{"compound": "Mo(110)-(2×1)-O (θ = 1/2, 3-fold hollow sites)", "system": "surface Mo atom (bonded to 2 O and 10 Mo, and to O of the adsorbate; 1.1 Å below the adsorbate-free surface's top heavy atom) beside intact adsorbed butanal, surface concentration Γ = 0.89 nm⁻²", "method": "PBEsol ΔSCF on r2SCAN+rVV10 geometries", "remark": "its lab check passed, but had no case like this", "core-level Mo 3d5/2 binding energy (from the Fermi level, calibrated to one measured line) [eV]": 228.35, "core-level Mo 3d5/2 binding-energy shift (relative to the substrate's own line) [eV]": 0.46}
{"compound": "adsorbate-free CoSi2(111) cut to expose an intact Si-Co-Si sandwich layer", "system": "Mo atom (in Cl3Mo; bonded to 3 Cl, and to 4 Si and 3 Co of the surface) of reacted MoCl5 (split into Cl3Mo (on Co and Si), Cl (on Co and Si) and Cl (on Si)), surface concentration Γ = 0.91 nm⁻²", "method": "r2SCAN ΔSCF on r2SCAN+rVV10 geometries", "remark": "its lab check passed, but had no case like this; its calibration, in a metal, may not carry over; other products may be lower; less sure for a transition metal in a compound", "core-level Mo 3d5/2 binding energy (from the Fermi level, calibrated to one measured line) [eV]": 227.53}